Calculated properties

We ran DD-PBE0 on HSE06 geometries on a nearest-neighbor Al_Ga–Nᵢ pair in wurtzite gallium mononitride (P6₃mc, no. 186) (charge +2, spin 1/2, about C1 symmetry, nucleus: Ga with 4 N at 1.94 to 1.96 Å, 3.95 Å from the atom with the most spin) (remark: the isotropic part lacks core polarization) and found that its Fermi contact term for ⁶⁹Ga is -7.70 MHz and its ⁶⁹Ga anisotropic hyperfine parameter b (A∥ = a + 2b) is 0.49 MHz. We ran HSE06 hybrid DFT on As on O's site in beta-Ga2O3 (C2/m) (charge 0, spin 1/2, on the O site with 3 Ga at a mean 1.91 Å, about Cs symmetry, nucleus: Ga with 3 O at 1.83 to 1.84 Å and 1 As at 2.26 Å, 2.26 Å from the atom with the most spin) (remark: this charge is never the stable one; the isotropic part lacks core polarization) and found that its Fermi contact term for ⁶⁹Ga is -57.6 MHz and its ⁶⁹Ga anisotropic hyperfine parameter b (A∥ = a + 2b) is 3.76 MHz.